First-principles data

formula; symmetry; method; elastic stiffness constant C33 [GPa]; elastic stiffness constant C44 [GPa]; Hill-averaged Poisson ratio; aggregate compressional wave velocity V_P [km s⁻¹]; isotropic aggregate V_S [km s⁻¹]; Debye temperature from elastic constants [K]
Ge2 La1 Pt1 Si1; I4mm; rev-vdW-DF2; 147.7; 48.22; 0.312; 4.340; 2.268; 277.6